DFT results

compound	symmetry	system	functional	theoretical band gap [eV]
Ga1 Hf2 Nb1(110) surface	#123	4.9 Å film	HISS	0.00
Au1 In4 Rh1	-	(101) thin film, about 7 Å thick ({111} on the underlying cubic axes), with Ga for the outermost In	HSE	0.00